WTaS4 [P-6m2], V(Ta)^0, 24-atom host supercell | r2SCAN meta-GGA | density of states within about 0.4 eV of the Fermi level: 0.278 states/eV per atom
VSn3S8 [P-3m1] | PBE+D3(BJ) | density of states within about 0.4 eV of the Fermi level: 0.399 states/eV per atom | spin polarisation near the Fermi level: 59.84 % | largest spin moment on one atom: 1.018 μB
Y2C2IBr, sheet | r2SCAN meta-GGA | density of states within about 0.4 eV of the Fermi level: 0.236 states/eV per atom
Fe [I4/mmm], V(Fe)^0, 32-atom host supercell | DFT (PBE) | density of states within about 0.4 eV of the Fermi level: 1.292 states/eV per atom | spin polarisation near the Fermi level: -0.01 % | net spin moment of the cell: 2.509 μB | largest spin moment on one atom: 2.063 μB
NbMo [Cmmm] | DFT (PBE) | density of states within about 0.4 eV of the Fermi level: 0.696 states/eV per atom
Pd4Au3Ag2In3 [Imm2] | vdW-DF-cx | density of states within about 0.4 eV of the Fermi level: 0.344 states/eV per atom
ZrNbB4 [Immm] | r2SCAN meta-GGA | density of states within about 0.4 eV of the Fermi level: 0.235 states/eV per atom
LaPt3Si [Pm] | DFT (PBE) | density of states within about 0.4 eV of the Fermi level: 0.483 states/eV per atom